Simulation summary

Task: estimate the GGA-PBE result for MoNb4Ta3W2 (space group Amm2).
Answer: V/N 17 Å3/atom

Q: What does GGA-PBE give for AgCuInPd (space group P3m1)?
A: The average DOS within approximately ±0.2 eV of the Fermi level is 0.343 states/eV per atom, the average vF is 8.322 10⁵ m/s, the GH is 28.03 GPa, the polycrystalline Young's modulus (Hill) is 76.68 GPa, the elastic tensor component C11 is 112.9 GPa and the elastic tensor component C12 is 77.27 GPa.

Q: What does GGA-PBE give for the CrGeTe2(100) surface (space group Pnnm) (6.8 Å slab) (remark: doubtful)?
A: The work function φ is 4.2 eV.

Task: estimate the r²SCAN result for a neutral Zr monovacancy (V_Zr) in ordered Zr0.5Ti0.5N (space group R-3m) (supercell size: 32 atoms, reference: pure elements) (remark: doubtful: it includes the strain energy of another functional's geometry).
Answer: formation energy E_f 2.3 eV

Q: What does r²SCAN give for C4MoSi3 (space group Cm)?
A: The average DOS within approximately ±0.4 eV of the Fermi level is 0.172 states/eV per atom.

Task: estimate the r²SCAN result for Au4In6Rb (space group P-6m2).
Answer: average DOS within approximately ±0.4 eV of the Fermi level 0.324 states/eV per atom

Q: What does HSE give for BrKO3 (space group R3m)?
A: The calculated E_gap is 5.6 eV.

Q: What does GGA-PBE give for Mg on the In site (Mg_In) in AlGaInP3 (space group P3m1) ((0001) biaxial strain ε∥ = +1% (ordered-cell indexing), 1 of 4 sublattice sites) (remark: doubtful: it includes the strain energy of another functional's geometry)?
A: The substitution energy is 0.1 eV.